HSE06 predicts that trigonal Pt2InSe3 [P-3m1, trigonal] has a calculated VBM–CBM gap of 0.0 eV.